{"formula": "orthorhombic BaCu", "sg": "Cmcm", "xc": "r2SCAN+rVV10", "elastic shear modulus [GPa]": 9, "Young's modulus of elasticity [GPa]": 22}
{"formula": "clausthalite (PbSe)", "xc": "r2SCAN", "elastic shear modulus [GPa]": 30, "Young's modulus of elasticity [GPa]": 74, "experiment": "shear modulus = 25.4 GPa, Young's modulus = 65.2 GPa (300 K, ultrasonic pulse-echo)"}
{"formula": "Ba3Sn2", "sg": "P43212", "xc": "r2SCAN+rVV10", "elastic shear modulus [GPa]": 17, "Young's modulus of elasticity [GPa]": 43}
{"formula": "rhombohedral Bi16Te3", "sg": "R-3m", "xc": "r2SCAN+rVV10", "elastic shear modulus [GPa]": 18, "Young's modulus of elasticity [GPa]": 47}
{"formula": "monoclinic Li4Mn3V3W2O16", "sg": "Cm", "xc": "r2SCAN+U", "elastic shear modulus [GPa]": 62, "Young's modulus of elasticity [GPa]": 156}
{"formula": "orthorhombic ZnMnGeO4", "sg": "Pnma", "xc": "r2SCAN+U", "elastic shear modulus [GPa]": 48, "Young's modulus of elasticity [GPa]": 127}
{"formula": "orthorhombic Sc7Au2Te2", "sg": "Imm2", "xc": "r2SCAN", "elastic shear modulus [GPa]": 40, "Young's modulus of elasticity [GPa]": 102}
{"formula": "hexagonal ScCuSi", "sg": "P-62m", "xc": "r2SCAN", "elastic shear modulus [GPa]": 84, "Young's modulus of elasticity [GPa]": 204}
{"formula": "antiperovskite Sc3AlC", "sg": "Pm-3m", "xc": "r2SCAN", "elastic shear modulus [GPa]": 91, "Young's modulus of elasticity [GPa]": 212}
{"formula": "orthorhombic Zr3WN6", "sg": "Iba2", "xc": "r2SCAN+rVV10", "elastic shear modulus [GPa]": 100, "Young's modulus of elasticity [GPa]": 251}
{"formula": "orthorhombic BaY2Te4", "sg": "Pnma", "xc": "r2SCAN", "elastic shear modulus [GPa]": 22, "Young's modulus of elasticity [GPa]": 56}
{"formula": "Li4Ti5O12", "sg": "C2/c", "xc": "r2SCAN+U", "elastic shear modulus [GPa]": 69, "Young's modulus of elasticity [GPa]": 173}
{"formula": "orthorhombic CaCe2ThN4", "sg": "Cmmm", "xc": "r2SCAN", "elastic shear modulus [GPa]": 77, "Young's modulus of elasticity [GPa]": 190}
{"formula": "hexagonal NaSc3Se4", "sg": "P63/mmc", "xc": "r2SCAN", "elastic shear modulus [GPa]": 30, "Young's modulus of elasticity [GPa]": 77}
{"formula": "orthorhombic La3Mg7Tl4", "sg": "Immm", "xc": "r2SCAN", "elastic shear modulus [GPa]": 27, "Young's modulus of elasticity [GPa]": 68}
{"formula": "tetragonal In2Se2S", "sg": "I41md", "xc": "r2SCAN+rVV10", "elastic shear modulus [GPa]": 8, "Young's modulus of elasticity [GPa]": 20}
{"formula": "monoclinic ScMo2O6", "sg": "P21/c", "xc": "r2SCAN", "elastic shear modulus [GPa]": 109, "Young's modulus of elasticity [GPa]": 281}
{"formula": "tetragonal Sm5Ir2Tl", "sg": "I4/mcm", "case": "no spin", "xc": "r2SCAN", "elastic shear modulus [GPa]": 12.5, "Young's modulus of elasticity [GPa]": 35}
{"formula": "rhombohedral Ti5Au2C3", "sg": "R-3m", "xc": "r2SCAN", "elastic shear modulus [GPa]": 78, "Young's modulus of elasticity [GPa]": 206}
{"formula": "tetragonal Hf4NbN5", "sg": "I4/m", "xc": "r2SCAN", "elastic shear modulus [GPa]": 159.1, "Young's modulus of elasticity [GPa]": 403}
{"formula": "cubic LiPd6Te", "sg": "Fm-3m", "xc": "r2SCAN", "elastic shear modulus [GPa]": 27, "Young's modulus of elasticity [GPa]": 77}
{"formula": "Co5SiB2", "sg": "I4/mcm", "xc": "PBEsol", "elastic shear modulus [GPa]": 91, "Young's modulus of elasticity [GPa]": 240}
{"formula": "orthorhombic ZrNb2H6", "sg": "Immm", "xc": "r2SCAN+rVV10", "elastic shear modulus [GPa]": 65, "Young's modulus of elasticity [GPa]": 173}
{"formula": "SmMn2O5 mullite", "xc": "r2SCAN", "elastic shear modulus [GPa]": 88, "Young's modulus of elasticity [GPa]": 228}